DFT results

Within r2SCAN, hexagonal GaCdGd (P-62m) is found to have a Gd 5d projected DOS at the Fermi level (states/eV per Gd atom) of 0.22, a Gd 4f projected DOS at the Fermi level (states/eV per Gd atom) of 0.011, a Cd 4d projected DOS at the Fermi level (states/eV per Cd atom) of 0.004, a Ga 4s projected DOS at the Fermi level (states/eV per Ga atom) of 0.002 and a Ga 4p projected DOS at the Fermi level (states/eV per Ga atom) of 0.095.

Within HSE06, monoclinic C10H21Br2N3 (P21) is found to have a calculated minimum direct energy gap of 5.22 eV and a calculated Eg^SOC of 5.12 eV.

Mo2Rh9Pd (P4/mmm) was studied in r2SCAN, where its ħω_p (intraband, unscreened) equals 5.35 eV, its minimum principal-axis bare plasma energy ħω_p,min equals 4.30 eV, its lowest bulk plasmon energy equals 9.33 eV, its plasmonic figure of merit −ε′/ε″ at 633 nm equals 0.56, its solar absorptivity of the opaque material equals 24 % and its visible light transmittance of a 10 nm film equals 8 %.

Within r2SCAN+rVV10, triclinic N2S4O2 (P-1) is found to have a minimum sulfur–oxygen bond distance d_min of 1.47 Å and a minimum nitrogen–sulfur bond distance d_min of 1.54 Å.